Simulation summary

SiClF₃(ads) → SiF₃(ads) + Cl(ads) on CoSi(100) with mixed Co/Si termination by optB88-vdW//rev-vdW-DF2 (remark: the same calculation in rev-vdW-DF2 missed its lab check; DFT didn't follow the whole path) => Ea from the adsorbed reactant 0.43 eV, apparent activation barrier, referenced to the gas-phase reactant -0.05 eV
(2×1)-reconstructed Si(100) surface with each dimer capped by one NH₂ and one H and all NH₂ on the same side of the row, band of the Si-N stretch of NH bonded to Mo and Si (mixed with the Mo-N stretch of NH bonded to Mo and Si; motion of the slab's own bonds; one mode per cell) at the reacting site after the step N-H* + MoO2Cl2 → N-MoO2Cl* + HCl, supercell cross-section 1.2 nm² by rev-vdW-DF2 (remark: not checked against measurements; the product may have lower forms) => out-of-plane IR intensity per cell 0.3 km/mol
amorphous phase of In-Ga-Zn-O with 1:3:6 cation stoichiometry, O atom (neighbours Ga at 1.85 Å (which has 4 O), Ga at 1.85 Å (4 O), Zn at 2.02 Å (3 O); 3.46 Å from the defect) at an O vacancy (charge 0; the missing O was bonded to 1 Ga and 2 Zn; nearest metals Ga at 1.5 Å, Zn at 1.6 Å, Zn at 2.6 Å, Ga at 2.9 Å and Zn at 3.7 Å), broadened by 1 eV, energy scale aligned to the experimental peak of ZnO by r²SCAN with half a core hole (remark: not checked against measurements; a learned potential made the glass; includes a lasting rearrangement of the glass) => O K-edge XANES peak height (absolute cross section, peak 1 of 3) 0.73 Mb, O K-edge absorption cross section at the 2nd of 3 peaks 1.36 Mb, O K-edge XANES intensity at the top of peak 3 of 3 (as a cross section) 0.46 Mb
single Ir atom adsorbed on W(100) by r²SCAN+rVV10 (remark: this method missed its lab check on barriers; the slab's magnetism may be an artefact) => Ea for hopping along the fast-diffusion direction 1.395 eV, surface migration energy by the hopping mechanism, second easiest direction 1.487 eV, exchange-mechanism migration barrier of the adatom at the surface 1.567 eV
PH* → H* + P* on Ni/Si-terminated NiSi(111) by RPBE//rev-vdW-DF2 => Ea from the adsorbed reactant 0.24 eV
amorphous In-Ga-Zn oxide (In:Ga:Zn = 3:1:1), O atom (bonded to 3 In and 1 Ga; 2.81 Å from the defect) at an O vacancy (charge 0; the missing O was bonded to 3 In and 1 Ga; nearest metals In at 1.7 Å, Ga at 1.7 Å, In at 2.6 Å, In at 2.8 Å and In at 3.5 Å) by r2SCAN (remark: such values missed their lab check; a learned potential made the glass) => ¹⁷O NMR quadrupolar coupling parameter C_Q -2.82 MHz, quadrupolar asymmetry parameter ηQ 0.77
isolated system of one neutral phosphorus atom and one neutral argon atom, lowest state found, E(AB) − E(A) − E(B) by scalar-relativistic Hartree-Fock (remark: not checked against measurements) => interatomic potential at 1.6 Å 8.928 eV, interatomic potential at 1.8 Å 5.342 eV, interatomic potential at 2 Å 3.761 eV, interatomic potential at 2.2 Å 2.777 eV, interatomic potential at 2.4 Å 1.652 eV, interatomic potential at 2.6 Å 0.965 eV
4H-SiC (space group P63mc), interstitial C next to interstitial N, 4H polytype, charge -1, C1 symmetry, local vibrational mode: the 2nd highest of 7, shared by the defect's N and C by RPBE at r²SCAN's lattice => ω_harm 1232 cm^-1
wurtzite GaN (space group P63mc), interstitial Ir, net spin 1 μB at charge +2 and 0 μB at charge +1 by DD-r²SCAN (remark: one charge is never the lowest (negative U); such values missed their lab check) => E(q = +2, Req of q = +1) − E(q = +2, Req of q = +2) 0.58 eV, Huang-Rhys parameter for charge state +2, from the relaxed geometry of charge state +1 13, ħΩ (charge +2, +2/+1 configuration coordinate) 36 meV, E(q = +1, Req of q = +2) − E(q = +1, Req of q = +1) 0.65 eV, Huang-Rhys parameter for charge state +1, from the relaxed geometry of charge state +2 13, ħΩ (charge +1, +2/+1 configuration coordinate) 44 meV
fluorine substituting for oxygen in amorphous indium zinc oxide with In:Zn = 1:2, oxygen position formerly bound to zinc (1.99 Å) and indium (2.17, 2.19, 2.35 Å), electron chemical potential at the CBM, atomic references ½F₂ and ½O₂ by r2SCAN (remark: a learned potential made the glass; not checked against measurements; one site in one model) => E^f (q = +1) -1.63 eV
non-crystalline SiO₂ with 4.1 surface OH groups per square nanometer, reaction C4H10O3P* + H* → C4H10 + HO3P* at a full inhibitor layer of butylphosphonic acid (bound by BuPO3H2 + OH* → PC4H10O3* + H2O; 3.4 per nm²), simulation cell cross-section 1.45 nm² by transition-state theory on optB88-vdW//r²SCAN+rVV10 (remark: r2SCAN+rVV10 missed its lab check on layers' densities and losses; one patch of a glass that a learned potential made; the slab has a lower form; with estimated vibrations) => 250 °C rate constant in the forward direction, as log10(k/s⁻¹) -16.8
the gas-phase reaction SeH(OtBu) → Se + tBuOH by CCSD(T)//PBE0-D3(BJ) (remark: not checked against measurements; the products need a change of spin) => ΔH‡ (298 K), one step 159.7 kJ mol⁻¹
amorphous InGaZnO₄ quenched at 270 K/ps, H atom (of a hydroxyl; nearest O at 0.982 and 1.72 Å; its O has Ga at 1.96 Å (which has 5 O), Ga at 1.99 Å (5 O)) at interstitial H (charge -1; as a hydroxyl; nearest metals Ga at 2.6 Å, Zn at 2.6 Å, Ga at 2.7 Å, Zn at 2.7 Å and In at 3.0 Å) by HSE06 on r²SCAN geometries (remark: such values missed their lab check, which had only other elements; a learned potential made the glass; it may ionize in a larger cell; metals trap two of the electrons, and in HSE06 such forms are almost never as stable as charge +1; includes a lasting rearrangement of the glass) => ²H C_Q 0.238 MHz, quadrupolar asymmetry parameter ηQ 0.01
bare Mo(110) substrate, ordered monolayer of the amine C12H27N (R-NH2 → RNH2*, R = dodecyl), coverage 4.77 molecules nm⁻², 1 per surface cell by rev-vdW-DF2 => count of tail torsion angles in the gauche state 0 per cell, average number of bonds to the surface 1 per molecule, N–Mo adsorption bond length (N of the molecule, Mo of the surface) 2.34 Å
amorphous Al2O3 with 7.2 OH per nm², reaction CH3S* + H* → MeSH at a full inhibitor layer of methanethiol (bound by MeSH + OH* → CH3S* + H2O; 4.5 per nm²), 1.11 nm² cell by transition-state theory on optB88-vdW//r²SCAN+rVV10 (remark: r2SCAN+rVV10 missed its lab check on layers' densities and losses; an unconfirmed saddle; one patch of a glass that a learned potential made; the slab has a lower form; with estimated vibrations) => common logarithm of the net per-site reaction rate in s⁻¹ at 150 °C, competition from other reactions ignored -4.4, common logarithm of the net per-site reaction rate in s⁻¹ at 250 °C, competition from other reactions ignored -0.3, common logarithm of the net per-site reaction rate in s⁻¹ at 350 °C, competition from other reactions ignored 2.4, common logarithm of the net per-site reaction rate in s⁻¹ at 450 °C, competition from other reactions ignored 4.4
amorphous phase of In-Ga-Zn-O with 5:1:6 cation stoichiometry, O atom (bonded to 1 In, 1 Ga and 2 Zn at 1.80 to 2.15 Å), defect-free, melt-quenched sample 2 by r2SCAN (remark: such values missed their lab check; a learned potential made the glass) => ¹⁷O NMR quadrupolar coupling parameter C_Q 2.58 MHz, quadrupolar asymmetry parameter ηQ 0.81
Au₂Lu (space group I4/mmm), DFT-r2SCAN optimised crystal structure by LAK => (ρ₀λ)_a, constant mean free path 16.6 ×10⁻¹⁶ Ω m², (ρ₀λ)_c, constant mean free path 13.2 ×10⁻¹⁶ Ω m², resistivity × mean free path (constant MFP, based on direction-averaged conductivity) 15.3 ×10⁻¹⁶ Ω m²
planar-constrained hexagonal h-Al₀.₆₇Sc₀.₃₃N with 12.5% of the cations replaced by In, stress-free, Al₂₆Sc₁₆In₆N₄₈ SQS supercell, one configuration by HSE06 on r²SCAN+rVV10 geometries (remark: not checked against measurements) => ΔE_VBM with respect to the wurtzite phase (aligned at anion sites) 1.11 eV, CBM offset from the wurtzite phase with alignment at the anions -0.03 eV
the gas-phase dissociative electron attachment e⁻ + InFCl2 → InCl2 + F⁻ by PBE0-D3(BJ)//ωB97X-D3(BJ) (remark: not checked against measurements) => thermodynamic threshold (T = 0 K) 1.08 eV
Si₃Ge (space group P-4m2) with 4.17% of the Si atoms replaced by Sb (1.5×10²¹ cm⁻³), ordered alloy, periodic array of neutral dopants, site beside 2 Si and 2 Ge, at the undoped r2SCAN lattice, site symmetry mm2, no spin-orbit coupling by HSE06 on r²SCAN geometries (remark: not checked against measurements; another form is close in energy, and other methods may prefer it) => band velocity at the Fermi surface normalized to the undoped band's (corrected for the dopant array's band folding) 1.01, unfolded-band spectral weight at kF 96 %, fraction of the band's weight on antimony at the Fermi surface 8.3 %, pre-doping band weight on the replaced atom at EF 3.0 %
F adatom on clean Re(0001), coverage of 0.95 nm⁻² by r²SCAN+rVV10 => surface deformation energy 0.17 eV, interaction energy of the strained adsorbate and surface in the distortion/interaction analysis -4.62 eV, Ec^nl contribution to E_ads -0.11 eV, ΔZPVE upon adsorption 0.05 eV, highest harmonic wavenumber of the adsorbate 350 cm^-1
wurtzite zinc oxide (space group P6₃mc), N–N complex (N_O–N_O), charge -1, spin 1/2, about Cs symmetry, nucleus: Zn with 1 N at 1.93 Å and 3 O at 2.00 to 2.01 Å, 1.93 Å from the atom with the most spin, mean of 2 alike by DD-PBE0 on HSE06 geometries (remark: the isotropic part lacks core polarization) => ⁶⁷Zn Fermi contact parameter a -15.9 MHz, ⁶⁷Zn anisotropic hyperfine constant b (A∥ = a + 2b) -1.14 MHz
one Co atom on suspended single-layer 1H-MoSe₂ with one O substituting for Se on the upper side by HSE06+rVV10 on r²SCAN+rVV10 geometries (remark: the same calculation in r2SCAN+rVV10 missed its lab check) => adsorption energy at the most stable site, relative to the isolated atom (positive = bound) 1.51 eV, ETS (through-sheet penetration, free atom = 0) 0.41 eV, most favorable site energy, adatom on the perfect sheet as reference -0.39 eV, energy difference between the penetration transition state and an adatom on the pristine sheet, positive if the transition state is higher 1.53 eV
SiI₃CH₃ on Si-terminated C54-TiSi₂(111) by optB88-vdW//rev-vdW-DF2 (remark: the same calculation in rev-vdW-DF2 missed its lab check on binding energies) => ΔG_ads (harmonic approximation, 200 °C, 10 Pa) 0.58 eV, ΔG_ads (harmonic approximation, 300 °C, 10 Pa) 0.85 eV, ΔG_ads (harmonic approximation, 400 °C, 10 Pa) 1.11 eV